Calculations on the initial uptake of bis(cyclopentadienyl)dimethylhafnium after the inhibitor bis(dimethylamino)dimethylsilane (100 Pa; a layer with a one-molecule gap in each cell wherever it stays) on pair of bare Cu(111) and, as its reference, amorphous SiO2 with 4.1 OH/nm² (p_precursor = 10 Pa) with transition-state theory on optB88-vdW//r2SCAN+rVV10 (no better than guessing on published processes) (remark: r2SCAN+rVV10 missed its lab check on sticking probabilities; first steps on ideal surfaces, not a film's selectivity; one patch of a glass that a learned potential made; the limits are for a further step that takes 1 s or no time; the slab has a lower form; this approach missed its lab check on selectivity; uptake on Cu(111) may be too high; uptake on SiO2 is rough) yield a lower limit of log10 of the uptake rate on Cu(111) over that on SiO2 (150 °C) of -9.0, a lower limit of log10 of the uptake rate on Cu(111) over that on SiO2 (250 °C) of -7.6, a lower limit of log10 of the uptake rate on Cu(111) over that on SiO2 (350 °C) of -6.4, a upper limit of log10 of the uptake rate on Cu(111) over that on SiO2 (150 °C) of -3.3, a upper limit of log10 of the uptake rate on Cu(111) over that on SiO2 (250 °C) of -2.7 and a upper limit of log10 of the uptake rate on Cu(111) over that on SiO2 (350 °C) of -2.3.